Computed values

Cl/Pd(110) with 14.0 Cl atoms nm⁻² adsorbed on the originally clean surface, surface unit cell of 0.86 nm² by rev-vdW-DF2//r2SCAN+rVV10 (remark: a rebuilt layer, which a real surface needn't reach; its electronic state is in doubt; r2SCAN+rVV10 missed its lab check on level shifts; r2SCAN+rVV10's magnetism here may be an artefact) -> Φ 6.20 eV, work function change relative to the unmodified surface 1.16 eV
Rh (elemental rhodium) (space group No. 225), free-standing 0.67 nm thick (110) film, 5-atomic-layer slab, ordered N adsorption on the top side at a coverage of 9.8 × 10¹⁴ atoms/cm², conduction along [1-10] at 300 K by r2SCAN (remark: not checked against measurements; magnetic here, unlike the bulk, perhaps spuriously; functionals differ widely on its moments) -> ballistic-limit G/W (chemical potential shift Δμ = -0.2 eV) 12.9 G₀/nm, ballistic-limit G/W (chemical potential shift Δμ = -0.1 eV) 12.1 G₀/nm, ballistic-limit G/W (chemical potential shift Δμ = +0.1 eV) 12.3 G₀/nm, ballistic-limit G/W (chemical potential shift Δμ = +0.2 eV) 11.9 G₀/nm
second saddle point on the path by which water, aided by H2SO4, cleaves the Si–N bond of the silicon nitride model compound SiF3-N(SiH3)2 in aqueous solution, 3 further explicit waters, etchant at 1 mol/L, its parts already together, associative path; at this point: H transfer by B3LYP-D4/C-PCM -> internuclear distance of the scissile Si–N bond to the leaving group 1.808 angstrom, imaginary-mode frequency νi (magnitude) 1022 cm^-1
Mo(110) surface with a 1/2 ML (2×1) oxygen overlayer in threefold sites, C atom (in C4H9S; bonded to 2 H and 2 C; one of 2 alike) of reacted BuSH (split into C4H9S (on Mo) and H (on Mo)), surface coverage 0.89 nm⁻² by r2SCAN ΔSCF on r2SCAN+rVV10 geometries (remark: not checked against measurements; other products may be lower; the hole is probably overscreened in this small cell) -> core-level C 1s binding-energy shift (relative to C bonded to 2 H and 2 C in gaseous BuSH, 1.52 and 1.53 Å from its heavy neighbours, after adding the adsorbate-free surface's work function) -0.92 eV, final-state (screening) part of the C 1s shift (relative to C bonded to 2 H and 2 C in gaseous BuSH, 1.52 and 1.53 Å from its heavy neighbours, after adding the adsorbate-free surface's work function) -1.52 eV
Cl on O's site in amorphous InGaZnO4 by HSE06 (remark: a learned potential made the glass; not checked against measurements) -> standard deviation across sites of the reaction energy ΔE for V_O (q = 0) + ½Cl2 → filled vacancy (q = +1) at EF = E_CBM 0.57 eV, standard deviation across sites of the reaction energy ΔE for V_O (q = +2) + ½Cl2 → filled vacancy (q = +1) at EF = E_CBM 0.56 eV
W vacancy in a stack of orthorhombic Hf0.5Zr0.5O2 between W(001) electrodes, in the interfacial atomic layer of the electrode at interface 1, 2 Hf and 8 W nearest neighbours, areal density 7.5×10¹³ cm⁻² by LAK (remark: one site in one model; the defect moves or rebonds away from this site; far spins add noise; not checked against measurements) -> formation energy at the electrode's Fermi level (against bcc W) 0.66 eV
tetragonal (P42/nmc) phase of HfO2 doped with Al on 6.25% of cation sites, with 1.56% of the O sites vacant for charge compensation, εxx = εyy = -3% referred to the polar phase's (111) plane, this phase's own lowest-energy orientation, one SQS realization, Hf30Al2O63 by PBEsol (remark: not checked against measurements; the tetragonal cell is distorted, and is tetragonal only on average) -> minimum pseudocubic lattice parameter 5.043 angstrom, pseudocubic lattice parameter bpc, with apc ≤ bpc ≤ cpc 5.084 angstrom, longest cell edge in the pseudocubic setting 5.203 angstrom
amorphous In-Ga-Zn oxide (In:Ga:Zn = 2:1:1), O atom (bonded to 3 In and 1 Ga; 3.04 Å from the defect) at an O vacancy holding one H (charge +1; as H on metal; the missing O was bonded to 1 In, 1 Ga and 2 Zn; nearest metals In at 1.9 Å, Zn at 2.0 Å, Zn at 2.1 Å, Ga at 2.2 Å and Ga at 3.6 Å) by HSE06 on r2SCAN geometries (remark: such values missed their lab check; a learned potential made the glass) -> ¹⁷O C_Q -3.05 MHz